We ran PET-OMat-S (machine-learned potential) on a sheet of Br4CoZn (remark: doubtful: the cell and its end members may not have kept one structure) and found that its enthalpy of mixing from the two-dimensional end members CoBr2 and ZnBr2 of the same structure type is -0.644 meV atom⁻¹.